Calculated properties

crystal	space group	system	theory	result
Ga1 Hg1 In1 S4	Aem2, #39	-	PET-OMat-S (machine-learned potential)	lowest optical phonon at the zone centre (negative if imaginary) 21.22 cm⁻¹
Ga4P2AsSb	P1	on the lattice of In4P2AsSb	GFN1-xTB (tight binding)	lowest optical phonon at the zone centre (negative if imaginary) 51.79 cm⁻¹
ordered Si0.5Ge0.5	Pmma, #51	-3% biaxial (010) strain at constant perpendicular cell length	GFN1-xTB (tight binding)	lowest optical phonon at the zone centre (negative if imaginary) 63.63 cm⁻¹
Ba2TiPbO6	P4mm	-	DFT-PBEsol	lowest optical phonon at the zone centre (negative if imaginary) 78.79 cm⁻¹; mean electronic relative permittivity 5.811; long-wavelength refractive index (mean over directions) 2.411